Calculations on a bilayer of GaSe-type GaInS2 (S-In-Ga-S from the bottom) on GaSe-type GaInS2 (S-Ga-In-S from the bottom) in AbbA BccB stacking (site letters run upward through the stack, cations lowercase and anions uppercase) with rev-vdW-DF2 (remark: not checked against measurements) yield an absolute VBM position (referenced to the vacuum above) of -6.084 eV and a conduction band edge E_c relative to the vacuum level on the upper side of -4.680 eV.

Calculations on a bilayer of GaSe-type Ga2SSe (S-Ga-Ga-Se from the bottom) on HfS2 in AbC AbbA stacking (stacking notation starts at the bottom, capitals mark anions, common in-plane lattice imposed on the layers) with optB86b-vdW (remark: not checked against measurements) yield an absolute VBM position (referenced to the vacuum above) of -5.975 eV and a conduction band edge E_c relative to the vacuum level on the upper side of -5.021 eV.

With LDA, we obtain for ZrSSe (S-Zr-Se upward) stacked on GaSe in the AbbA BcA configuration (stacking notation starts at the bottom, capitals mark anions, common in-plane lattice imposed on the layers) (remark: not checked against measurements) an absolute VBM position (referenced to the vacuum above) of -6.023 eV and a conduction band edge E_c relative to the vacuum level on the upper side of -5.476 eV.

Calculations on untwisted (0°) bilayer MgI2 in the AbC BcA registry (site letters run upward through the stack, cations lowercase and anions uppercase) with LDA (remark: not checked against measurements) yield an absolute VBM position (referenced to the vacuum above) of -6.434 eV and a conduction band edge E_c relative to the vacuum level on the upper side of -3.161 eV.

Calculations on a bilayer of MoSiGeN4 (N-Si-N-Mo-N-Ge-N from the bottom) in AbBcBbA CbBaBbC stacking (sites lettered from the bottom, anions in capitals) with rev-vdW-DF2 with spin-orbit coupling (remark: not checked against measurements) yield a valence band edge E_v relative to the upper vacuum level (at fractional position 0.03 along the line from Γ to K) of -5.949 eV, a VBM weight on layer 1 from the bottom of 2 %, a VBM weight on layer 2 from the bottom of 98 %, a K-point conduction-band minimum (CBM) measured from the upper-surface vacuum level of -5.101 eV, a proportion of the conduction-band-edge state localised in layer 1 from the bottom of 100 % and a proportion of the conduction-band-edge state localised in layer 2 from the bottom of 0.00 %.

With r²SCAN+rVV10, we obtain for Te-Ga-Ga-Se-Se-Ga-Ga-Te (bottom to top) Ga2SeTe bilayer of GaSe-type layers in AbbA BccB stacking (site letters run upward through the stack, cations lowercase and anions uppercase) (remark: not checked against measurements) a valence band edge E_v relative to the upper vacuum level (at fractional position 0.07 along the line from Γ to K) of -5.216 eV, a VBM weight on layer 1 from the bottom of 50 %, a VBM weight on layer 2 from the bottom of 50 %, a Γ-point CB edge position vs. top vacuum level of -3.754 eV, a proportion of the conduction-band-edge state localised in layer 1 from the bottom of 48 % and a proportion of the conduction-band-edge state localised in layer 2 from the bottom of 52 %.

Calculations on HfSe2 under SnSSe (Se-Sn-S from the bottom), AbC AcB-stacked bilayer (stacking notation starts at the bottom, capitals mark anions, common in-plane lattice imposed on the layers) with LDA (remark: not checked against measurements) yield an absolute VBM position (referenced to the vacuum above) of -5.847 eV and a conduction band edge E_c relative to the vacuum level on the upper side of -5.583 eV.

With optB86b-vdW, we obtain for an antiparallel bilayer of boron phosphide in Ab Ba stacking (sites lettered from the bottom, anions in capitals) (remark: not checked against measurements) an absolute VBM position (referenced to the vacuum above) of -5.268 eV and a conduction band edge E_c relative to the vacuum level on the upper side of -4.365 eV.

Calculations on a bilayer of GaSe-type Ga2SSe (S-Ga-Ga-Se from the bottom) on H-MoTe2 in AbA BaaB stacking (sites lettered from the bottom, anions in capitals, strained to a common lattice) with LDA (remark: not checked against measurements) yield an absolute VBM position (referenced to the vacuum above) of -5.035 eV and a conduction band edge E_c relative to the vacuum level on the upper side of -3.954 eV.

With LDA, we obtain for a bilayer of GaSe-type In2SeTe (Se-In-In-Te from the bottom) in AbbA BaaB stacking (sites lettered from the bottom, anions in capitals) (remark: not checked against measurements) an absolute VBM position (referenced to the vacuum above) of -5.273 eV and a conduction band edge E_c relative to the vacuum level on the upper side of -4.462 eV.

Calculations on a bilayer of GaSe-type GaInS2 (S-In-Ga-S from the bottom) on SnS2 in AbC BaaB stacking (stacking notation starts at the bottom, capitals mark anions, common in-plane lattice imposed on the layers) with HSE06 on r²SCAN+rVV10 geometries (remark: not checked against measurements) yield a valence band edge E_v relative to the upper vacuum level (at fractional position 0.28 along the line from Γ to K) of -6.627 eV, a VBM weight on layer 1 from the bottom of 14 %, a VBM weight on layer 2 from the bottom of 86 %, a conduction band minimum at M relative to the top vacuum level of -4.579 eV, a proportion of the conduction-band-edge state localised in layer 1 from the bottom of 98 % and a proportion of the conduction-band-edge state localised in layer 2 from the bottom of 2 %.

Calculations on a 3-layer stack of α-In2Se3-type Ga2Se3 (fourfold side down) in AbBcA BcCaB CaAbC stacking (site letters run upward through the stack, cations lowercase and anions uppercase) with r²SCAN+rVV10 (remark: not checked against measurements; rough, as the gap is nearly or fully closed) yield a valence band maximum at 0.32 of the way from Γ to M relative to the upper vacuum level of -6.374 eV, a VBM weight on layer 1 from the bottom of 0.00 %, a VBM weight on layer 2 from the bottom of 0.00 %, a VBM weight on layer 3 from the bottom of 100 %, a conduction band minimum at M relative to the top vacuum level of -6.356 eV and a proportion of the conduction-band-edge state localised in layer 1 from the bottom of 95 %.